Calculated properties

C1 Ge1 Mo2 in No. 194, cell parameters taken from Ti₂CGe by PBEsol → mean nearest-neighbour distance 2.260 Å, average distance from the Mo site to its 3 nearest neighbors 2.108 Å
Ga1 N4 Sc1 Y2 in No. 166, cell parameters taken from Y₂ScInN₄ by PBEsol → mean nearest-neighbour distance 2.327 Å, average distance from the Ga site to its 6 nearest neighbors 2.276 Å
B2 Mo1 in No. 191, cell parameters taken from VB₂ by PBEsol → mean nearest-neighbour distance 1.907 Å, average distance from the Mo site to its 12 nearest neighbors 2.279 Å
L10 AuCu, (001)-plane biaxial strain: +1.5%, cell clamped out of plane by PBEsol → mean nearest-neighbour distance 2.694 Å, minimum first-shell coordination distance d_min of Au 2.694 Å, distance from Au to its farthest first-shell neighbor 2.883 Å
Al1 As1 In1 P1 in No. 25, (001)-plane biaxial strain: -1.5%, cell clamped out of plane by PBEsol → mean nearest-neighbour distance 2.424 Å, minimum first-shell coordination distance d_min of Al 2.373 Å, distance from Al to its farthest first-shell neighbor 2.433 Å
cubic SrF₂ in No. 225, (001)-plane biaxial strain: -2.4%, cell clamped out of plane by PBEsol → mean nearest-neighbour distance 2.458 Å, minimum first-shell coordination distance d_min of Sr 2.458 Å, distance from Sr to its farthest first-shell neighbor 2.458 Å
N1 Ti1 W1 in No. 160, cell parameters taken from WMoN by PBEsol → mean nearest-neighbour distance 2.086 Å, average distance from the Ti site to its 3 nearest neighbors 2.070 Å
C2 Nb1 Ta3 in No. 156, cell parameters taken from Ta₃VC₂ by r²SCAN → mean nearest-neighbour distance 2.157 Å, average distance from the Nb site to its 3 nearest neighbors 2.164 Å
cubic Li₂S, (111)-plane biaxial strain: +2.4%, cell clamped out of plane by PBEsol → mean nearest-neighbour distance 2.457 Å, minimum first-shell coordination distance d_min of S 2.457 Å, distance from S to its farthest first-shell neighbor 2.498 Å
N1 Sc1 in No. 186, cell parameters taken from GaN by PBEsol → mean nearest-neighbour distance 1.939 Å, average distance from the Sc site to its 4 nearest neighbors 1.947 Å
Ge1 Hf2 in No. 140, (001)-plane biaxial strain: +1.5%, cell clamped out of plane by PBEsol → mean nearest-neighbour distance 2.767 Å, minimum first-shell coordination distance d_min of Hf 2.835 Å, distance from Hf to its farthest first-shell neighbor 3.551 Å
BaCO3 in R3m, +4.5% uniaxial strain along [0001], other dimensions held by r²SCAN → mean nearest-neighbour distance 1.587 Å, minimum first-shell coordination distance d_min of O 1.295 Å, distance from O to its farthest first-shell neighbor 1.295 Å